Sn(NMe2)4 adsorbed on α-cristobalite SiO2(101) with 4.9 single silanols per nm², coverage 0.61 per nm², intact / r2SCAN+rVV10 / closest H···N hydrogen-bonding contact, surface O-H as donor 1.68 Å / largest adsorption-induced change in Sn-N bond length 0.041 Å / largest adsorption-induced change in C-N bond length 0.021 Å